DFT results

We ran TASK on r2SCAN geometries on anatase TiO2 (I41/amd) with Ge on 6.25% of the Ti sites (1.8×10²¹ cm⁻³) (periodic array of neutral dopants, at the undoped r2SCAN lattice, no spin-orbit coupling) (remark: not checked against measurements) and found that its Ω_cell × rms electron–dopant matrix element Mkk′ for k and k′ 0.66 Å⁻¹ apart at 0.12 eV from the band edge is 38 eV Å³.
When platinum interstitial in amorphous Ru70Ta30 (seeded in the largest open-volume sites and relaxed, site-averaged) is calculated with r²SCAN (remark: a learned potential made the glass), the atoms-in-molecules (AIM) charge on Pt at the saddle of the easiest diffusion jump is -1.04 e, the Bader volume of Pt at the transition state of the easiest hop is 18.9 Å^3, the magnetic moment on Pt at the transition state for the lowest-energy-barrier hop is 0 Bohr magnetons and the Pt nearest-neighbor distance in the transition state of the easiest hop is 2.52 Å.